Computed values

Within HSE06, MgZnHg2Te4 (I-42m) (+3% biaxial strain in the (001) plane, other dimensions held) is found to have a mean distance to the nearest neighbour of 2.785 Å, a shortest distance from Zn to its first shell of neighbours of 2.727 Å and a longest distance from Zn to its first shell of neighbours of 2.727 Å.
Within r²SCAN, IrGa2O6 (Pnnm) (+2% uniaxial strain along [100], other dimensions held) is found to have a mean distance to the nearest neighbour of 1.937 Å, a shortest distance from Ir to its first shell of neighbours of 1.930 Å and a longest distance from Ir to its first shell of neighbours of 1.954 Å.
Within r²SCAN, Sc4SiGeSe2 (P2/m) (on the lattice of Sc4SiGeS2) is found to have a mean distance to the nearest neighbour of 2.666 Å and a mean distance from the Se site to its 6 nearest neighbours of 2.730 Å.
the sodium zinc tin chloride Na2ZnSnCl6 (R3) (at the lattice parameters of Na2CdSnCl6) was studied in PBEsol, where its mean distance to the nearest neighbour equals 2.584 Å and its mean distance from the Zn site to its 6 nearest neighbours equals 2.503 Å.
Within PBEsol, intermetallic CrMoPt2Ni12 (Cmmm) ([001], [010] shear strain component = +3%) is found to have a mean distance to the nearest neighbour of 2.461 Å, a shortest distance from Cr to its first shell of neighbours of 2.480 Å and a longest distance from Cr to its first shell of neighbours of 2.564 Å.
Within PBEsol, intermetallic TaCo4Cu (F-43m) (+4.5% equibiaxial strain in (001), other strain components zero) is found to have a mean distance to the nearest neighbour of 2.471 Å, a shortest distance from Ta to its first shell of neighbours of 2.727 Å and a longest distance from Ta to its first shell of neighbours of 2.904 Å.
CaMnRuGe2 (I-4m2) (spins up-up-down) was studied in PBEsol, where its mean distance to the nearest neighbour equals 2.571 Å.
Within HSE06, the sodium calcium hafnium telluride Na2CaHfTe4 (P2/m) (+2% equibiaxial strain in (010), other strain components zero) is found to have a mean distance to the nearest neighbour of 3.049 Å, a shortest distance from Hf to its first shell of neighbours of 2.906 Å and a longest distance from Hf to its first shell of neighbours of 2.960 Å.